compound & space group & case & method & remark & result \\
\hline
wurtzite AlN & P63mc & Hf on Al's site next to S on N's site, in its lowest form at each charge & HSE & not checked against measurements & lowest eigenvalue of the elastic dipole tensor in charge state 0 (positive for lattice expansion) 26.1 eV; intermediate principal elastic dipole component, charge 0 (sign convention: positive = expansive) 28.9 eV; highest principal component of the elastic dipole tensor, P_max (charge state 0, positive for expansion of the host) 28.9 eV \\
substitutional Ag on the Ta site 3.3 Å below the N-terminated ε-TaN(101̄1) surface & - & - & rev-vdW-DF2 & this method missed its lab check on pure metals & E_sub (Ag replacing Ta, solid Ag and Ta as references) 4.72 eV \\
reaction CoCp(CO)2* → CoCp(CO)* + CO* on Co/Si-terminated CoSi(100) precovered with 14.1 Si per nm² & - & slab cell with a surface area of 1.56 nm² & r2SCAN+rVV10//rev-vdW-DF2 & the same calculation in rev-vdW-DF2 missed its lab check on clean surfaces' barriers; the surface itself rearranges; only an estimate, as no saddle converged; the slab's lower magnetic state isn't used & activation energy from the adsorbed reactant 0.19 eV; E_TS relative to the gas-phase reactant -1.19 eV; transition-state destabilization relative to the clean surface, both energies referenced to the gas (positive = less stable) 0.98 eV \\
regular Al-O bond near the interface of Al₂O₃-covered Ge(001) & - & 0.9 Å into the amorphous Al2O3 from interface 1, the upper (001) face of Ge against Al2O3, total charge 0, reaction: Al-O + HF → Al-F + H-O & RPBE & one path at one site in one model; a route with other bond changes is lower; not checked against measurements & forward reaction barrier 1.03 eV \\
free-standing 1T-SnS₂ monolayer with Nb at the Sn site & - & - & r2SCAN+rVV10 + spin-orbit coupling & such values missed their lab check & (+/0) donor level above the valence band 0.92 eV; (+/0) donor level below the conduction band 1.03 eV; Fermi-level position of the +1/0 charge-state transition, with the vacuum level as zero -6.19 eV; (0/-) acceptor level above the valence band 1.67 eV; (0/-) acceptor level below the conduction band 0.29 eV; Fermi-level position of the 0/-1 charge-state transition, with the vacuum level as zero -5.44 eV \\
amorphous indium zinc oxide with an atomic In:Zn ratio of 1:2 & - & Zn atom (bonded to 4 O; 2.80 Å from the defect) at an O vacancy (charge +2; the missing O was bonded to 2 In and 2 Zn; nearest metals Zn at 2.1 Å, Zn at 2.3 Å, In at 2.4 Å, In at 2.4 Å and Zn at 2.8 Å) & LAK on r2SCAN geometries & such values missed their lab check; a learned potential made the glass; includes a lasting rearrangement of the glass & C_Q (e²qQ/h) of ⁶⁷Zn 34.3 MHz \\
the reaction HCHO* → HCO* + H* on Ru(0001) precovered with 2.5 acac per nm² & - & 1.59 nm² cell, acac: acetylacetonate & harmonic transition-state theory on RPBE//rev-vdW-DF2 & any barrier to entering the layer is left out & log10 of the unblocked reaction probability per gas-surface encounter at 300 °C (no blocking by the layer) -5.5 \\
amorphous Ta2O5 with 4.7 OH per nm² & - & surface O atom (bonded to H and Ta, and to Al of the adsorbate; 1.0 Å below the adsorbate-free surface's top heavy atom) beside the adsorbed product of the step O-AlMe(OiPr)* + H2O → O-Al(OH)(OiPr)* + CH4 (earlier: AlMe2(OiPr) monomer binds at O-H and loses Me as CH4), coverage 0.79 per nm² & r2SCAN ΔSCF on r2SCAN+rVV10 geometries & its lab check passed, but had no case like this; one small patch, and a learned potential made the glass; the surface is metastable, as it has a lower form; the product may have lower forms & O 1s binding energy (referenced to the vacuum level of the adsorbate-free surface, calibrated to one measured line) 537.03 eV; XPS chemical shift of O 1s from the substrate component 1.80 eV; initial-state part of BE(O 1s) − BE(substrate O 1s) 0.40 eV; relaxation contribution to the O 1s chemical shift with respect to the substrate peak 1.40 eV \\
diamond cubic Si & - & substitutional Sb adjacent to substitutional Sb (SbSi–SbSi), total magnetic moment 0 μB for q = +2 and 1 μB for q = +1 & HISS & the pair isn't bound at some charges; depends on the cell's size; from an extrapolated curve; such barriers missed their lab check, and real ones can be far lower & ΔE_b for electron capture, q = +2 (classical, from potential energy curves along the configuration coordinate) 1.91 eV \\
Ir interstitial in a-WO₃ & - & charge: +3, configurational average over supercells & PBEsol on r2SCAN geometries & not checked against measurements; a learned potential made the glass; an electronic state is unsure; a saddle is unconfirmed; the glass settles at the lowest site, which raises the barrier; may be too low, as a lower state was found; a lower path may be missing & effective migration barrier over 10 Å, measured from the lowest site 3.40 eV \\
the reaction CH3N(CH2)CH3* → CH3N(CH)CH3* + H* on Al/Cu-terminated θ-CuAl2(101) & - & - & rev-vdW-DF2 & this method missed its lab check & activation energy from the adsorbed reactant 1.12 eV \\
amorphous indium gallium oxide with an atomic In:Ga ratio of 1:5 & - & O atom (neighbours Ga at 1.85 Å (which has 4 O), Ga at 1.86 Å (4 O), In at 2.16 Å (5 O)), defect-free quenched configuration #2, spectral broadening 1 eV, measured ZnO peak used as the energy calibration standard & r2SCAN with half a core hole & not checked against measurements; a learned potential made the glass & cross section at the 1st of 4 maxima in the O K-edge NEXAFS spectrum 1.08 Mb; O K-edge XAS intensity at the top of peak 2 of 4 (as a cross section) 1.10 Mb; O K-edge absorption cross section at the 3rd of 4 peaks 0.79 Mb; cross section at the 4th of 4 maxima in the O K-edge XANES 0.42 Mb \\